{"formula": "bare hexagonal La2O3(0001)", "case": "surface O atom (bonded to 4 La; 0.8 Å below the adsorbate-free surface's top heavy atom) beside reacted XeF2 (split into Xe (on La) and 2 × F (on La)), coverage 0.83 per nm²", "xc": "r2SCAN ΔSCF on r2SCAN+rVV10 geometries", "remark": "its lab check passed, but had no case like this; the substrate's O line converged slowly; other products may be lower", "O 1s CLS in the initial-state approximation, relative to the substrate peak [eV]": -0.04}
{"formula": "(101) surface of α-cristobalite SiO2 with a single-silanol density of 4.9 nm⁻²", "case": "O atom (in C8H23OSb2Si2; bonded to C and Sb; accepting an H bond from O) of the adsorbed product of the step O-Sb(OEt)2* + Sb(SiMe3)3 → O-Sb(OEt)(Sb(SiMe3)2)* + SiMe3(OEt) (earlier: Sb(OEt)3 binds at O-H and loses OEt as EtOH), surface coverage 0.61 nm⁻²", "xc": "r2SCAN ΔSCF on r2SCAN+rVV10 geometries", "remark": "its lab check passed, but had no case like this; the product may have lower forms", "O 1s CLS in the initial-state approximation, relative to the substrate peak [eV]": 0.15}